formula & case & functional & remark & lg(r/s⁻¹) per free surface site, gas → TS, 1 Torr, 100 °C & lg(r/s⁻¹) per free surface site, gas → TS, 1 Torr, 200 °C & lg(r/s⁻¹) per free surface site, gas → TS, 1 Torr, 300 °C & lg(r/s⁻¹) per free surface site, gas → TS, 1 Torr, 400 °C & decadic logarithm of the kinetic constant in 1/s for an intermediate crossing the barrier at 100 °C & decadic logarithm of the kinetic constant in 1/s for an intermediate crossing the barrier at 200 °C \\
\hline
α-cristobalite SiO2(101) with 4.9 single silanols per nm² & reaction O-Mo(NtBu)2(NMe2)* + H2S → O-Mo(NtBu)2(SH)* + HNMe2 (co-reactant's ligand exchange; following O-H* + Mo(NtBu)2(NMe2)2 → O-Mo(NtBu)2(NMe2)* + HNMe2; the grafted Mo is bonded to one O of the surface), 1.63 nm² cell & transition-state theory on ωB97M-V//r²SCAN+rVV10 & r2SCAN+rVV10 missed its lab check on barriers; the products lie above the transition state & 2.0 & 1.9 & 1.9 & 1.9 & 2.9 & 4.8 \\